Calculated properties

[WC] Pd2GeSi(100) surface (Pmn21), 3.5 Å thick (remark: doubtful: it includes the strain energy of another functional's geometry): surface energy per unit area = 1.43 J/m2
[r²SCAN] low quartz (SiO2), (0001) facet, 5.5 Å thick: electron affinity (EA) = 4.47 eV [observed: SiO2 (amorphous): electron affinity 0.9 eV (298 K)]
[PBEsol] Sr2TiRuO6 (P4/mmm): calculated E_g = 0.00 eV
[PBE0] InGaAl2N4 (Cm), V(Ga)⁰ defect (site 2 of 2), supercell of 32 atoms: calculated ε(lowest unoccupied) − ε(highest occupied) = 1.057 eV, total magnetization of the cell = 3 Bohr magnetons, largest local magnetic moment (spin contribution) = 0.567 Bohr magnetons
[rVV10] NbSe2 (P63/mmc) (remark: doubtful: it includes the strain energy of another functional's geometry): enthalpy of formation = -0.77 eV atom⁻¹
[r²SCAN] Ni9Al2Ge(0001) surface (P-3m1), 6.1 Å thick (remark: doubtful: it includes the strain energy of another functional's geometry): surface energy per unit area = 2.17 J/m2
[PBE] AuCrS2(11-20) surface (R-3m), 5.3 Å thick: work function φ = 5.09 eV
[PET-OMat-S (machine-learned potential)] PbSnSSe (R3m): mean atomic volume = 27.5 Å^3/atom
[WC] HfNiSi2(100) surface (Pmn21), 5.7 Å thick: work function φ = 4.14 eV
[PBEsol] YInGa2N4 (I-4), Ca(Y) defect, 1 of 4 replaced: calculated largest gap near E_F = 1.097 eV, calculated ε(lowest unoccupied) − ε(highest occupied) = 0.000 eV
[HSE06@PBE] MgZnCdO3 (Cm): calculated E_g = 2.45 eV
[PBE+D3(BJ)] In2SSe, isolated sheet (remark: doubtful): IP = 6.24 eV